First-principles data

When Ga2S3 (Cc) is measured, the formation enthalpy is -516.3 kJ/mol (298 K). According to DFT-r2SCAN, monoclinic gallium(III) sulfide (space group Cc) has a ΔHf of -0.81 eV per atom.

At the r2SCAN+rVV10 level, RbNdTe2 (space group R-3m) shows a ΔHf of -1.67 eV per atom.

At the r2SCAN+rVV10 level, Sc4IrIn3 (space group P4/mmm) shows a ΔHf of -0.70 eV per atom.

At the DFT-r2SCAN level, DyPt2Ge2 (space group I4/mmm) shows a ΔHf of -0.86 eV per atom.

According to r2SCAN+rVV10, Tl5Ag4Te4 (space group C2/m) has a ΔHf of -0.17 eV per atom.

In experiments on NbO (Pm-3m), the formation enthalpy is -405.8 kJ/mol (298 K). At the DFT-r2SCAN level, niobium monoxide (NbO) (space group Pm-3m) shows a ΔHf of -2.23 eV per atom.

Experiment gives SrWO4 (I41/a) a formation enthalpy of -1656 kJ/mol, or -2.861 eV/atom (tetragonal). At the r2SCAN+rVV10 level, scheelite strontium tungstate shows a ΔHf of -2.92 eV per atom.

According to DFT-r2SCAN, Ba3SrSnO6 (space group R-3c) has a ΔHf of -2.71 eV per atom.

At the DFT-r2SCAN level, Nb26Au (space group Im-3m) (nonmagnetic calculation) shows a ΔHf of -0.02 eV per atom.

According to DFT-r2SCAN, YPdPb (space group P-62m) has a ΔHf of -0.81 eV per atom.

At the DFT-r2SCAN level, miassite (Rh17S15) shows a ΔHf of -0.55 eV per atom.

According to DFT-r2SCAN, Ti3GeC (space group Cmcm) has a ΔHf of -0.86 eV per atom.

At the DFT-HSE06 level, Li2PbGeS4 (space group I-42m) shows a ΔHf of -0.90 eV per atom.

At the r2SCAN+rVV10 level, MgBi2 (space group C2/m) shows a ΔHf of -0.05 eV per atom.

At the DFT-HSE06 level, pseudowollastonite-type strontium germanate shows a ΔHf of -2.39 eV per atom.

At the DFT-r2SCAN level, 6H-perovskite Ba3ZrIr2O9 shows a ΔHf of -2.45 eV per atom.

At the DFT-r2SCAN level, CaMgGe (space group Pnma) shows a ΔHf of -0.67 eV per atom.

At the DFT-HSE06 level, Bi2(SO3)3 (space group P21/c) shows a ΔHf of -1.20 eV per atom.

At the HSE06+D3 level, Ga7AlAs8 (space group F-43m) shows a ΔHf of -0.43 eV per atom.

According to r2SCAN+rVV10, Ca2AgZn (space group P4/mmm) has a ΔHf of -0.23 eV per atom.

According to DFT-r2SCAN, LuY35Mo6O72 (space group P1) has a ΔHf of -3.56 eV per atom.

At the DFT-r2SCAN level, SrSCl (space group Immm) shows a ΔHf of -2.23 eV per atom.

At the DFT-HSE06 level, Pb8Ti7GeO24 (space group Pm-3m) shows a ΔHf of -2.21 eV per atom.

At the HSE06+D3 level, Hg4BeSe5 (space group I-4) shows a ΔHf of -0.39 eV per atom.